polar orthorhombic (Pca21) Hf0.5Zr0.5O2 with Sb on 12.5% of the cation sites and compensating vacancies on 3.12% of the O sites (stress-free, one quasi-random Hf14Zr14Sb4O62 cell) was studied in DFT (LDA) (remark: not checked against measurements; uncertain, as one strain is very soft), where its Hill bulk modulus equals 192 GPa and its Hill shear modulus equals 90 GPa.
F-atom loss on electron ionization of gaseous ClO₃F (products: ClO₃⁺ + F + 2 e⁻) was studied in ωB97M-V//ωB97X-D3(BJ) (remark: not checked against measurements), where its thermochemical threshold energy at 0 K equals 13.79 eV.
Within RPBE//rev-vdW-DF2, the reaction MoH2(Cp)* → MoH2* + (Cp)* on Mo/N-terminated β-Mo2N(001) (remark: this method puts whole depositions too far uphill) is found to have a reaction energy (each species adsorbed separately) of 1.13 eV.
gaseous Sb(SiH3) (name: (silyl)antimony) was studied in r2SCAN-D4//ωB97X-D3(BJ) (remark: not checked against measurements), where its vertical ionization energy equals 8.51 eV, its adiabatic ionization energy equals 8.39 eV, its vertical electron affinity equals 1.54 eV, its adiabatic electron affinity equals 1.64 eV and its anion vertical detachment energy equals 1.71 eV.
Within PBEsol ΔSCF on r2SCAN+rVV10 geometries, an O atom (bonded to C, and to Ru of the surface; one of 3 alike) of intact adsorbed Mo(CO)6 on bare RuAl(110) surface (at a coverage of 1.00/nm²) (remark: its lab check passed, but had no case like this; at best metastable, as a reacted form is lower) is found to have a core-level O 1s binding energy (from the Fermi level, calibrated to one measured line) of 531.21 eV.
substitutional vanadium at the Mo site with an adjacent H adatom in free-standing monolayer 2H-MoS₂ was studied in r2SCAN+rVV10 (remark: such values missed their lab check), where its transition level above valence band (+1/0) equals -0.27 eV, its transition level below conduction band (+1/0) equals 2.04 eV, its transition level relative to the vacuum level (+1/0) equals -6.43 eV, its transition level above valence band (0/-1) equals 2.05 eV, its transition level below conduction band (0/-1) equals -0.28 eV and its transition level relative to the vacuum level (0/-1) equals -4.11 eV.
the gas-phase dissociation B(OEt)2⁺ → B(OEt) + OEt⁺ (rearranged) was studied in ωB97M-V//ωB97X-D3(BJ) (remark: not checked against measurements), where its dissociation energy at 0 K equals 4.12 eV.
Within r2SCAN+rVV10//rev-vdW-DF2, a layer of adsorbed NH₃ on Si-terminated TiSi(210) (lattice parameters b < c < a) (cell cross-section 0.97 nm^2) (remark: not checked against measurements) is found to have a mean adsorption energy per adsorbate (negative if bound) (7.2 per nm²) of -0.65 eV and a mean adsorption energy per adsorbate (negative if bound) (8.2 per nm²) of -0.56 eV.